Calculated properties

Formula & Symmetry & Method & Result \\
\hline
ordered Ga$_{0.5}$Al$_{1.5}$O$_{3}$ & #148 & r2SCAN & slope of the VB edge energy vs. temperature at T = 300 K in a fixed cell 0.32 meV/K; fixed-lattice zero-point renormalisation of the valence band edge 423 meV; phonon-induced shift of the valence band top at T = 300 K in a fixed cell 464 meV \\
orthorhombic stannous sulfide & #62 & r2SCAN & slope of the VB edge energy vs. temperature at T = 300 K in a fixed cell 0.06 meV/K; fixed-lattice zero-point renormalisation of the valence band edge 23 meV; phonon-induced shift of the valence band top at T = 300 K in a fixed cell 35 meV \\
post-perovskite calcium metastannate & - & r2SCAN & fixed-lattice dE_CBM/dT at 300 K -0.25 meV/K; CBM ZPR (fixed lattice) -159 meV; CB edge energy shift ΔE$_{c}$ at 300 K excluding lattice expansion -195 meV \\
aluminum orthoarsenate & #152 & r2SCAN & fixed-lattice dE_CBM/dT at 300 K -0.54 meV/K; CBM ZPR (fixed lattice) -259 meV; CB edge energy shift ΔE$_{c}$ at 300 K excluding lattice expansion -360 meV \\